Simulation summary

## Mg4IrPtSi2 (P-6m2), at the lattice parameters of Mg4IrPtAl2
r2SCAN results
remark: doubtful
c-axis ρe-ph at room temperature: 456.8 micro-ohm cm

## Sc4SnC2Se (P-6m2)
r2SCAN results
remark: doubtful
c-axis ρe-ph at room temperature: 2809 micro-ohm cm

## Zr3O (P6322)
r2SCAN results
remark: doubtful: the k-mesh, or the interpolation on it, may be too coarse
c-axis ρe-ph at room temperature: 72.51 micro-ohm cm
λe-ph: 0.832

## Sc2PdCu (P4/mmm), at the lattice parameters of Sc2PdAg
PBEsol results
c-axis ρe-ph at room temperature: 28.36 micro-ohm cm
electron mean free path λ (300 K): 3.783 nm

## Ba2CuZnGe2 (P-6m2), at the lattice parameters of Ba2CuZnSn2
PBEsol results
remark: doubtful
c-axis ρe-ph at room temperature: 2618 micro-ohm cm

## MgSrAu2Zn2 (P-3m1)
PBEsol results
remark: doubtful
c-axis ρe-ph at room temperature: 28.93 micro-ohm cm

## Ta3MoAl2C2 (P3m1)
r2SCAN results
remark: doubtful
c-axis ρe-ph at room temperature: 113.7 micro-ohm cm

## Pt5InGa (P4/mmm)
r2SCAN results
c-axis ρe-ph at room temperature: 23.93 micro-ohm cm
λe-ph: 0.467
electron mean free path λ (300 K): 6.714 nm

## Sr5Ga (P4/mmm), at the lattice parameters of Ca5Ga
PBEsol results
remark: doubtful
c-axis ρe-ph at room temperature: 293.4 micro-ohm cm

## ω-zirconium
r2SCAN results
remark: doubtful: two programs disagree under PBEsol
c-axis ρe-ph at room temperature: 39.80 micro-ohm cm
measured: Zr (hexagonal, P63/mmc): resistivity = 40 μΩ cm (273 K)